First-principles data

Formula  Method  Valence-band edge of the film above that of the substrate [eV]  Conduction-band edge of the film above that of the substrate [eV]
ZrGeO₄ (001) (I4₁/a) on GeS (001) (Pnma)  r²SCAN+rVV10 with HSE06 band edges  -3.48  0.65
InF₃ (011̄2) (R3̄c) on Cu₃TaSe₄ (110) (P4̄3m)  r²SCAN+rVV10 with HSE06 band edges  -5.03  -0.99
MgTi₂O₅ (001) (Cmcm) on SiC (110) (F4̄3m)  r²SCAN+rVV10 with HSE06 band edges  -2.00  0.23
KGa₃ (110) (I4̄m2) on Ag₂BaS₂ (0001) (P3̄m1)  r²SCAN+rVV10 with HSE06 band edges  1.03  -0.44